Computed values

the aqueous cleavage of the Si-N bond of SiF3-NHSiH3 (a cluster model of silicon nitride) by water, 2 further explicit waters, in pure water, an alternative to the lowest path found, associative path by DLPNO-CCSD(T)/CBS//B3LYP-D4 plus ωB97M-V/SMD solvation (remark: this method missed its lab check; rough, as a constrained structure stands in for a saddle; ωB97M-V's Si-N barriers are far below those from measured etch rates) -> effective activation Gibbs energy at 25 °C (maximum rise above the lowest preceding minimum, reactants included) 60.9 kJ/mol
the aqueous oxidation of the Si-Si bond of SiF-Si at a corner of a ten-atom cage cut from silicon and capped with H, as on a (111) face (a cluster model of silicon) by ClO⁻, 3 further explicit waters, etchant at 1 mol/L, an alternative to the lowest path found, one-step oxidation by ωB97M-V/C-PCM//B3LYP-D4 (remark: this method missed its lab check; rough, as a constrained structure stands in for a saddle; only the oxidant's O transfer was searched, and its Cl transfer may be much faster) -> effective activation Gibbs energy at 25 °C (maximum rise above the lowest preceding minimum, reactants included) 50.3 kJ/mol
aqueous cleavage of the Si-Si bond of SiF2-Si on an edge of a ten-atom cage cut from silicon and capped with H, as on a (100) face (a cluster model of silicon) by acid hydrolysis with H3O⁺, 3 added explicit waters, c(etchant) = 1 mol/L, associative path instead of the lowest path located by PBE0-D3(BJ)/SMD//B3LYP-D4 (remark: this method missed its lab check; rough, as a constrained structure stands in for a saddle; probably too high, as the hydronium must stay beside the bond) -> effective activation Gibbs energy at 25 °C (maximum rise above the lowest preceding minimum, reactants included) 138.7 kJ/mol
the aqueous oxidation of the Si-Si bond of SiH(SiH3)2-SiH3 (a cluster model of silicon) by H2O2, no further explicit waters, etchant at 1 mol/L, one-step oxidation by ωB97M-V/SMD//B3LYP-D4 (remark: this method missed its lab check) -> effective activation Gibbs energy at 25 °C (maximum rise above the lowest preceding minimum, reactants included) 159.4 kJ/mol, base-10 logarithm of the per-bond Eyring rate in s⁻¹ at 25 °C and an etchant concentration of 1 mol L⁻¹ -15.1, log k2 (Eyring, per bond, k2 in M⁻¹ s⁻¹, 25 °C, infinite dilution) -15.1
aqueous cleavage of the Si-O bond of Si(OSi(OH)3)(OH)2-OSi(OH)3 (a cluster model of SiO2) by water (helped by H3PO4), 3 added explicit waters, c(etchant) = 1 mol/L, associative path instead of the lowest path located by PBE0-D3(BJ)/SMD//B3LYP-D4 (remark: this method missed its lab check) -> effective activation Gibbs energy at 25 °C (maximum rise above the lowest preceding minimum, reactants included) 80.6 kJ/mol
In–P bond cleavage in In(OH)₂(H₂O)-PH₂ (a cluster model of InP) by HBr in aqueous solution, route starting with metal binding of the new group, in 1 M pre-associated etchant with 3 extra explicit solvent waters by r2SCAN-D4/SMD//B3LYP-D4 (remark: this method missed its lab check; the metal has fewer neighbors than in many solids, so may react far more easily than its film; the metal may hold too few waters; ωB97M-V's barriers on metals are below measured ones) -> effective activation Gibbs energy at 25 °C (maximum rise above the lowest preceding minimum, reactants included) 76.7 kJ/mol, log10 of the per-bond transition state theory rate in s⁻¹ at 25 °C with 1 M preformed etchant complex -0.6
cleavage of the Si–H bond in the Si(SiH₃)₃–H cluster model of silicon by F⁻ in aqueous solution, no added explicit waters, c(etchant) = 1 mol dm⁻³, via an associative pathway by PBE0-D3(BJ)/SMD//B3LYP-D4 (remark: this method missed its lab check; rough, as its top isn't a saddle; with so few waters the barrier may be far off) -> effective activation Gibbs energy at 25 °C (maximum rise above the lowest preceding minimum, reactants included) 102.9 kJ/mol, base-10 logarithm of the per-bond Eyring rate in s⁻¹ at 25 °C and an etchant concentration of 1 mol L⁻¹ -5.2
the aqueous cleavage of the Si-Si bond of SiH(SiH3)(OH)-SiH3 (a cluster model of silicon) by HF2⁻ with NH4⁺, 3 further explicit waters, etchant at 1 mol/L, its parts already together, associative path by LC-ωPBE-D3(BJ)/SMD//B3LYP-D4 (remark: this method missed its lab check) -> effective activation Gibbs energy at 25 °C (maximum rise above the lowest preceding minimum, reactants included) 97.2 kJ/mol, log10 of the per-bond transition state theory rate in s⁻¹ at 25 °C with 1 M preformed etchant complex -4.2
the aqueous oxidation of the Si-Ge bond of SiH2F-GeH3 (a cluster model of SiGe) by HO2⁻, 3 further explicit waters, etchant at 1 mol/L, multistep oxidation by DLPNO-CCSD(T)/CBS//B3LYP-D4 plus ωB97M-V/SMD solvation (remark: this method missed its lab check; ωB97M-V's barriers for Ge and SiGe are far above those from measured etch rates) -> effective activation Gibbs energy at 25 °C (maximum rise above the lowest preceding minimum, reactants included) 17.3 kJ/mol, base-10 logarithm of the per-bond Eyring rate in s⁻¹ at 25 °C and an etchant concentration of 1 mol L⁻¹ 9.8
scission by HF(aq) with H₃PO₄(aq) of the Si–N bond in the Si(NH₂)₃-NHSiH₃ cluster model of SiN_x, microsolvated by 3 additional H2O, c(preassociated etchant) = 1 mol/L, associative path by LC-ωPBE-D3(BJ)/SMD//B3LYP-D4 (remark: this method missed its lab check; probably overstates the barrier, as another protonated group would leave first; a deeper minimum may come first, from which it would be higher; ωB97M-V's Si-N barriers are far below those from measured etch rates) -> effective activation Gibbs energy at 25 °C (maximum rise above the lowest preceding minimum, reactants included) 49.6 kJ/mol, log10 of the per-bond transition state theory rate in s⁻¹ at 25 °C with 1 M preformed etchant complex 4.1
wet-chemical scission of the hafnium silicate model compound HfF₃–OSi(OH)₃ at its Hf–O linkage by HF combined with H₃O⁺ in aqueous medium, 3 further explicit waters, etchant at 1 mol/L, its parts already together, a second alternative to the lowest path found, a path on which the metal first binds the new group by ωB97M-V/SMD//B3LYP-D4 (remark: this method missed its lab check; the metal has fewer neighbors than in many solids, so may react far more easily than its film; the metal may hold too few waters; ωB97M-V's barriers on metals are below measured ones; forms with a further bridge, which can be much lower, were left out) -> effective activation Gibbs energy at 25 °C (maximum rise above the lowest preceding minimum, reactants included) 33.9 kJ/mol
F⁻-mediated splitting of Y(OH)F(H₂O)-OY(OH)₂(H₂O) (Y₂O₃ model cluster) at its Y–O bond under aqueous conditions, microsolvated by 3 extra waters, 1 mol/L etchant, metal binds the entering ligand first by LC-ωPBE-D3(BJ)/SMD//B3LYP-D4 (remark: this method missed its lab check; rough, as its top isn't a saddle; the metal has fewer neighbors than in many solids, so may react far more easily than its film; the metal may hold too few waters; ωB97M-V's barriers on metals are below measured ones; forms with a further bridge, which can be much lower, were left out) -> effective activation Gibbs energy at 25 °C (maximum rise above the lowest preceding minimum, reactants included) 31.5 kJ/mol, base-10 logarithm of the per-bond Eyring rate in s⁻¹ at 25 °C and an etchant concentration of 1 mol L⁻¹ 7.3
aqueous oxidation of the Si-Si bond of SiF3-SiF3 (a cluster model of silicon) by peracetic acid, multistep oxidation in 1 M etchant with 3 extra explicit solvent waters by r2SCAN-D4/SMD//B3LYP-D4 (remark: this method missed its lab check) -> effective activation Gibbs energy at 25 °C (maximum rise above the lowest preceding minimum, reactants and off-path minima included) 20.4 kJ/mol, base-10 logarithm of the per-bond Eyring rate in s⁻¹ at 25 °C and an etchant concentration of 1 mol L⁻¹ 9.2
Si-C bond oxidation in Si(OSiH₃)(OH)₂-CH₃ (cluster model of a low-k organosilicate) by HO₂⁻, aqueous phase, multistep oxidation in 1 M etchant with 3 extra explicit solvent waters by PBE0-D3(BJ)/SMD//B3LYP-D4 (remark: this method missed its lab check) -> effective activation Gibbs energy at 25 °C (maximum rise above the lowest preceding minimum, reactants included) 117.5 kJ/mol, base-10 logarithm of the per-bond Eyring rate in s⁻¹ at 25 °C and an etchant concentration of 1 mol L⁻¹ -7.8
Si nitride Si-N bond cleavage by OH⁻ (Si(NH₂)₂(OH)-NHSiH₃ cluster, aqueous phase), associative pathway, 2 additional explicit waters, etchant concentration 1 mol/L by r2SCAN-D4/SMD//B3LYP-D4 (remark: this method missed its lab check; ωB97M-V's Si-N barriers are far below those from measured etch rates) -> effective activation Gibbs energy at 25 °C (maximum rise above the lowest preceding minimum, reactants included) 61.4 kJ/mol, base-10 logarithm of the per-bond Eyring rate in s⁻¹ at 25 °C and an etchant concentration of 1 mol L⁻¹ 2.0
the aqueous cleavage of the Si-O bond of SiF3-OSiH3 (a cluster model of SiO2) by NH3, 3 further explicit waters, etchant at 1 mol/L, an alternative to the lowest path found, associative path by PBE0-D3(BJ)/SMD//B3LYP-D4 (remark: this method missed its lab check; rough, as a constrained structure stands in for a saddle) -> effective activation Gibbs energy at 25 °C (maximum rise above the lowest preceding minimum, reactants included) 45.4 kJ/mol
aqueous cleavage of the Si-O bond of SiF-O at a corner of the cube Si8O12, whose other corners bear H (a cluster model of SiO2) by water, 3 additional explicit water molecules, pure water, associative pathway, not the lowest one found by ωB97M-V/SMD//B3LYP-D4 (remark: this method missed its lab check) -> effective activation Gibbs energy at 25 °C (maximum rise above the lowest preceding minimum, reactants included) 65.9 kJ/mol
GeH(GeH₃)(OH)-GeH₃ as a germanium cluster model, Ge-Ge bond oxidized by H₂O₂(aq) with HCl(aq), microsolvated by 3 additional waters, 1 M etchant with its components preassociated, oxidation via a stepwise route by LC-ωPBE-D3(BJ)/SMD//B3LYP-D4 (remark: this method missed its lab check; ωB97M-V's barriers for Ge and SiGe are far above those from measured etch rates) -> effective activation Gibbs energy at 25 °C (maximum rise above the lowest preceding minimum, reactants included) 142.7 kJ/mol, log10 of the per-bond transition state theory rate in s⁻¹ at 25 °C with 1 M preformed etchant complex -12.2
aqueous-phase oxidation of SiH₂(OH)-GeH₃ at its Si-Ge bond by a peracetic acid/HF mixture (SiGe cluster model), stepwise oxidation, alternative to the lowest path found, 3 added explicit waters, 1 M preassembled etchant by r2SCAN-D4/SMD//B3LYP-D4 (remark: this method missed its lab check; ωB97M-V's barriers for Ge and SiGe are far above those from measured etch rates) -> effective activation Gibbs energy at 25 °C (maximum rise above the lowest preceding minimum, reactants included) 57.3 kJ/mol
H₃O⁺-assisted Si–N scission of Si(OSiH₃)₃-NHSiH₃ (SiON cluster model) by H₃PO₄ in water, microsolvated by 3 additional H2O, c(preassociated etchant) = 1 mol/L, associative path by r2SCAN-D4/SMD//B3LYP-D4 (remark: this method missed its lab check; ωB97M-V's Si-N barriers are far below those from measured etch rates) -> effective activation Gibbs energy at 25 °C (maximum rise above the lowest preceding minimum, reactants included) 46.3 kJ/mol, log10 of the per-bond transition state theory rate in s⁻¹ at 25 °C with 1 M preformed etchant complex 4.7
the aqueous cleavage of the Ge-O bond of Ge(OH)3-OSiH3 (a cluster model of SiGe's oxide) by H3PO4, 4 further explicit waters, etchant at 1 mol/L, associative path by PBE0-D3(BJ)/SMD//B3LYP-D4 (remark: this method missed its lab check) -> effective activation Gibbs energy at 25 °C (maximum rise above the lowest preceding minimum, reactants included) 45.6 kJ/mol, base-10 logarithm of the per-bond Eyring rate in s⁻¹ at 25 °C and an etchant concentration of 1 mol L⁻¹ 4.8
aqueous cleavage of the Si-O bond of SiF-O at a corner of the cube Si8O12, whose other corners bear H (a cluster model of SiO2) by F⁻, associative pathway, 3 additional explicit waters, etchant concentration 1 mol/L by ωB97M-V/C-PCM//B3LYP-D4 (remark: this method missed its lab check) -> effective activation Gibbs energy at 25 °C (maximum rise above the lowest preceding minimum, reactants included) 64.0 kJ/mol, base-10 logarithm of the per-bond Eyring rate in s⁻¹ at 25 °C and an etchant concentration of 1 mol L⁻¹ 1.6
oxidative attack of Br₂ on the Al–As bond of the AlCl₂(H₂O)–AsH₂ cluster model of AlAs in water, multistep oxidation in 1 M etchant with 3 extra explicit solvent waters by PBE0-D3(BJ)/SMD//B3LYP-D4 (remark: this method missed its lab check; rough, as its top isn't a saddle; the metal has fewer neighbors than in many solids, so may react far more easily than its film; the metal may hold too few waters; ωB97M-V's barriers on metals are below measured ones) -> effective activation Gibbs energy at 25 °C (maximum rise above the lowest preceding minimum, reactants included) 4.7 kJ/mol, base-10 logarithm of the per-bond Eyring rate in s⁻¹ at 25 °C and an etchant concentration of 1 mol L⁻¹ 12.0
aqueous cleavage of the Ti-N bond of Ti(OOH)(OH)2-NHTi(OH)3 (a cluster model of titanium nitride in peroxide) by HF2⁻, alternative path (not the lowest found) with the incoming ligand adding to the metal first, 3 extra explicit waters, 1 M etchant by LC-ωPBE-D3(BJ)/SMD//B3LYP-D4 (remark: this method missed its lab check; the metal has fewer neighbors than in many solids, so may react far more easily than its film; the metal may hold too few waters; ωB97M-V's barriers on metals are below measured ones; forms with a further bridge, which can be much lower, were left out) -> effective activation Gibbs energy at 25 °C (maximum rise above the lowest preceding minimum, reactants included) 28.4 kJ/mol
the aqueous cleavage of the Al-O bond of Al(OH)2(H2O)-OAl(OH)2(H2O) (a cluster model of Al2O3) by HBr, 3 further explicit waters, etchant at 1 mol/L, its parts already together, direct path with no adduct by ωB97M-V/C-PCM//B3LYP-D4 (remark: this method missed its lab check; the metal has fewer neighbors than in many solids, so may react far more easily than its film; the metal may hold too few waters; ωB97M-V's barriers on metals are below measured ones; forms with a further bridge, which can be much lower, were left out) -> effective activation Gibbs energy at 25 °C (maximum rise above the lowest preceding minimum, reactants included) 75.8 kJ/mol, log10 of the per-bond transition state theory rate in s⁻¹ at 25 °C with 1 M preformed etchant complex -0.5
the aqueous cleavage of the Si-Si bond of Si(SiH3)2F-SiH3 (a cluster model of silicon) by acid hydrolysis with H3O⁺, 3 further explicit waters, etchant at 1 mol/L, a second alternative to the lowest path found, associative path by ωB97M-V/SMD//B3LYP-D4 (remark: this method missed its lab check; probably too high, as the hydronium must stay beside the bond) -> effective activation Gibbs energy at 25 °C (maximum rise above the lowest preceding minimum, reactants included) 169.2 kJ/mol
the aqueous cleavage of the Si-O bond of SiF3-OZr(OH)3 (a cluster model of a silicate of Zr) by OH⁻, 3 further explicit waters, etchant at 1 mol/L, associative path by PBE0-D3(BJ)/SMD//B3LYP-D4 (remark: this method missed its lab check; the metal has fewer neighbors than in many solids, so may react far more easily than its film; the metal may hold too few waters; forms with a further bridge, which can be much lower, were left out) -> effective activation Gibbs energy at 25 °C (maximum rise above the lowest preceding minimum, reactants included) 46.2 kJ/mol, base-10 logarithm of the per-bond Eyring rate in s⁻¹ at 25 °C and an etchant concentration of 1 mol L⁻¹ 4.7
oxidation of the germanium model compound GeH₂(GeH₃)–GeH₃ at its Ge–Ge bond by the HO₂⁻ anion in water, +1 explicit H2O, [etchant] = 1 M, one-step oxidation mechanism by LC-ωPBE-D3(BJ)/SMD//B3LYP-D4 (remark: this method missed its lab check; with so few waters the barrier may be far off; ωB97M-V's barriers for Ge and SiGe are far above those from measured etch rates) -> effective activation Gibbs energy at 25 °C (maximum rise above the lowest preceding minimum, reactants included) 140.8 kJ/mol, base-10 logarithm of the per-bond Eyring rate in s⁻¹ at 25 °C and an etchant concentration of 1 mol L⁻¹ -11.9
the aqueous cleavage of the Si-N bond of Si(NH2)(OH)2-N(SiH3)2 (a cluster model of silicon nitride) by F⁻ with NH4⁺, 3 further explicit waters, etchant at 1 mol/L, its parts already together, associative path by LC-ωPBE-D3(BJ)/SMD//B3LYP-D4 (remark: this method missed its lab check; ωB97M-V's Si-N barriers are far below those from measured etch rates) -> effective activation Gibbs energy at 25 °C (maximum rise above the lowest preceding minimum, reactants included) 49.2 kJ/mol, log10 of the per-bond transition state theory rate in s⁻¹ at 25 °C with 1 M preformed etchant complex 4.2
aqueous cleavage of the Si-C bond of SiF3-CH=CH2 (a cluster model of a low-k film, as made or after a plasma) by water, extra explicit H2O: 3, medium: pure water, mechanism: associative by r2SCAN-D4/SMD//B3LYP-D4 (remark: this method missed its lab check) -> effective activation Gibbs energy at 25 °C (maximum rise above the lowest preceding minimum, reactants included) 92.9 kJ/mol, log10 of the Eyring rate constant per bond (s⁻¹) in pure water at 25 °C -3.5
oxidation of the Si-Si bond in the silicon cluster model SiF₃-SiH₂SiH₃ by H₂O₂ in aqueous solution, multistep oxidation in 1 M etchant with 3 extra explicit solvent waters by ωB97M-V/SMD//B3LYP-D4 (remark: this method missed its lab check) -> effective activation Gibbs energy at 25 °C (maximum rise above the lowest preceding minimum, reactants included) 58.5 kJ/mol, base-10 logarithm of the per-bond Eyring rate in s⁻¹ at 25 °C and an etchant concentration of 1 mol L⁻¹ 2.5, log k2 (Eyring, per bond, k2 in M⁻¹ s⁻¹, 25 °C, infinite dilution) 2.5
Sc–N bond cleavage in ScCl₂(H₂O)-NHSc(OH)₂(H₂O) (a cluster model of ScN) by HF in aqueous solution, microsolvated by 3 extra waters, 1 mol/L etchant, metal binds the entering ligand first by LC-ωPBE-D3(BJ)/SMD//B3LYP-D4 (remark: this method missed its lab check; the metal has fewer neighbors than in many solids, so may react far more easily than its film; the metal may hold too few waters; ωB97M-V's barriers on metals are below measured ones; forms with a further bridge, which can be much lower, were left out) -> effective activation Gibbs energy at 25 °C (maximum rise above the lowest preceding minimum, reactants included) 63.6 kJ/mol, base-10 logarithm of the per-bond Eyring rate in s⁻¹ at 25 °C and an etchant concentration of 1 mol L⁻¹ 1.7